the reaction RuOF* → RuO* + F* on Ru(0001) precovered with 7.9 O per nm², 1.02 nm² cell
functional: harmonic transition-state theory on RPBE//rev-vdW-DF2
remark: the barrier may be too high, as the path starts above the reactants' lowest state
log10 of the forward rate constant in s⁻¹ at 200 °C: 0.9
log10 of the forward rate constant in s⁻¹ at 300 °C: 3.0
log10 of the forward rate constant in s⁻¹ at 400 °C: 4.6
log10 of the reverse rate constant in s⁻¹ at 300 °C, per site at unit coverages: 9.6

otherwise H-covered Si(001)-2×1, band of the symmetric As-H stretch of AsH2 bonded to Ge (one mode per cell) at the reacting site after the step AsH3(g) → AsH2* + H* (at the two atoms of one dimer (bare Ge and bare Ge)), 2.4 nm² cell
functional: r2SCAN+rVV10
remark: the product may have lower forms
d_avg of the bonds involved in the stretching mode: 1.523 angstrom
Cartesian harmonic force constant k coupling the two atoms along their bond: 16.7 eV/Å²

a-InGaZnO4 (cooling rate 3 K/ps), Zn atom (bonded to 4 O; 3.24 Å from the defect) at interstitial H (charge +1; as a hydroxyl; nearest metals Ga at 2.3 Å, Ga at 2.7 Å, In at 2.8 Å, Zn at 2.9 Å and In at 3.0 Å)
functional: r²SCAN
remark: not checked against measurements; a learned potential made the glass; includes a lasting rearrangement of the glass; without the cell's charged background, about 0.2 eV higher per unit of positive charge; with the core hole its sign may differ
initial-state ΔBE(Zn 1s) vs. the Zn mean in the defect-free film: 0.00 eV
ΔEB(Zn 1s, initial state) with respect to the same site in the defect-free cell: -0.05 eV

non-crystalline SiO2 with 4.1 surface OH groups per square nanometer, reaction O-H* + MoF6 → O-MoF5* + HF at a full inhibitor layer of acetic acid (bound by AcOH + OH* → C2H3O2* + H2O; 3.4 per nm²), less one molecule per cell,, supercell area 1.45 nm², p_gas = 10 Pa
functional: transition-state theory on HSE06-D3(BJ)//r2SCAN+rVV10
remark: not checked against measurements; one patch of a glass that a learned potential made; the slab has a lower form; with estimated vibrations
log10(net TOF / s⁻¹) at 250 °C, without competing reactions: -5.5
log10(net TOF / s⁻¹) at 400 °C, without competing reactions: -4.2
log10(net TOF / s⁻¹) at 550 °C, without competing reactions: -3.4